DFT results

| Compound | Space group | System | Method | Remark | Result |
|---|---|---|---|---|---|
| HfZrO4 | P-4m2, #115 | +0.8% uniaxial strain along [001] | SevenNet-l3i5 (machine-learned potential) | - | energy relative to the unstrained cell 0.520 meV/atom; uniaxial stress, positive in tension 1.795 GPa |
| Na2MnNiO4 | I-4m2, #119 | -2.4% biaxial strain in the (100) plane | PET-OMat-S (machine-learned potential) | - | energy relative to the unstrained cell 8.394 meV/atom; mean in-plane stress, positive in tension -5.623 GPa |
| PbSn4Se5 | I4/mmm, #139 | +1.5% uniaxial strain along [100] | DFT-PBEsol | - | energy relative to the unstrained cell 1.042 meV/atom; uniaxial stress, positive in tension 0.735 GPa |
| Hf2Zr2Se3S5 | - | sheet, +3% biaxial strain in its plane | PET-OMAD-S (machine-learned potential) | - | energy relative to the unstrained cell 16.58 meV/atom; mean in-plane stress, positive in tension 2.180 N/m |
| Ta2TiC3 | P-3m1, #164 | -2.25% biaxial strain in the (11-20) plane | SevenNet-l3i5 (machine-learned potential) | - | energy relative to the unstrained cell 19.65 meV/atom; mean in-plane stress, positive in tension -13.18 GPa |
| TaNb3C4 | Pmmm, #47 | +3% uniaxial strain along [001] | MACE-MPA-0 (machine-learned potential) | - | energy relative to the unstrained cell 13.00 meV/atom; uniaxial stress, positive in tension 12.01 GPa |
| HfZrTi2Ge4Si4 | C2, #5 | -2.4% uniaxial strain along [100] | CHGNet 0.3.0 (machine-learned potential) | - | energy relative to the unstrained cell 3.971 meV/atom; uniaxial stress, positive in tension -3.369 GPa |
| MgCdGa4O8 | F-43m, #216 | +2% uniaxial strain along [110] | GFN1-xTB (tight binding) | - | energy relative to the unstrained cell 1.192 meV/atom; uniaxial stress, positive in tension 1.636 GPa |
| PtPdSi2 | Pmc21, #26 | +3% biaxial strain in the (001) plane | PET-OMat-S (machine-learned potential) | - | energy relative to the unstrained cell 16.37 meV/atom; mean in-plane stress, positive in tension 5.434 GPa |
| Sr2TiSnO6 | I4/m | +3% uniaxial strain along [001], other dimensions held | DFT-PBE | - | energy relative to the unstrained cell 8.979 meV/atom; uniaxial stress, positive in tension 7.359 GPa |
| L10 PtFe | - | -4.5% biaxial strain in the (110) plane | MEAM (force field) | not the ground state | energy relative to the unstrained cell 41.36 meV/atom; mean in-plane stress, positive in tension -12.51 GPa |
| Ni4GeSi3 | Pm, #6 | +3% biaxial strain in the (001) plane | GFN1-xTB (tight binding) | doubtful: it relaxed to a cell whose proportions differ from the given one's by over 8% | energy relative to the unstrained cell 8.483 meV/atom; mean in-plane stress, positive in tension 3.290 GPa |
| TaNb3As2Bi2 | Cm, #8 | -4.5% biaxial strain in the (010) plane, other dimensions held | DFT-PBEsol | - | energy relative to the unstrained cell 87.92 meV/atom; mean in-plane stress, positive in tension -17.61 GPa |
| GeSi7 | Pm, #6 | +4.5% shear strain between [010] and [100] | DFT-r2SCAN | - | energy relative to the unstrained cell 6.830 meV/atom; shear stress 2.379 GPa |
| Ruddlesden-Popper Sr2SnO4 | I4/mmm, #139 | +0.5% biaxial strain in the (001) plane | CHGNet 0.3.0 (machine-learned potential) | - | energy relative to the unstrained cell 0.419 meV/atom; mean in-plane stress, positive in tension 0.818 GPa |
| RbKCa2F6 | Fm-3m, #225 | +3% uniaxial strain along [001], other dimensions held | PET-OMat-S (machine-learned potential) | - | energy relative to the unstrained cell 4.663 meV/atom; uniaxial stress, positive in tension 2.596 GPa |
| Bi4AsO4I | C2/m, #12 | +0.75% uniaxial strain along [001] | SevenNet-0 (machine-learned potential) | - | energy relative to the unstrained cell 0.216 meV/atom; uniaxial stress, positive in tension 0.436 GPa |
| Hf3WO8 | Pmmm, #47 | +3% biaxial strain in the (001) plane | DFT-PBEsol | - | energy relative to the unstrained cell 23.35 meV/atom; mean in-plane stress, positive in tension 11.38 GPa |
| IrCoAl2 | Fm-3m, #225 | +2% uniaxial strain along [111] | MACE-MPA-0 (machine-learned potential) | - | energy relative to the unstrained cell 4.830 meV/atom; uniaxial stress, positive in tension 5.868 GPa |
| RuO4 | C2/c, #15 | -0.75% biaxial strain in the (100) plane | r²SCAN+D3(BJ) | - | energy relative to the unstrained cell 0.420 meV/atom; mean in-plane stress, positive in tension -0.273 GPa |
| MgZnO2 | Cm | -1.5% uniaxial strain along [100] | PET-OMAD-S (machine-learned potential) | - | energy relative to the unstrained cell 0.917 meV/atom; uniaxial stress, positive in tension -1.628 GPa |
| Ga4InN5 | R-3m | -0.5% biaxial strain in the (0001) plane | DFT-PBEsol | - | energy relative to the unstrained cell 0.821 meV/atom; mean in-plane stress, positive in tension -2.662 GPa |
| SiGe | R-3m, #166 | +1% biaxial strain in the (0001) plane | GFN1-xTB (tight binding) | - | energy relative to the unstrained cell 2.104 meV/atom; mean in-plane stress, positive in tension 1.464 GPa |
| PbB2GeO6 | R-3, #148 | -1.5% biaxial strain in the (0001) plane | DFT-PBE | - | energy relative to the unstrained cell 4.145 meV/atom; mean in-plane stress, positive in tension -3.803 GPa |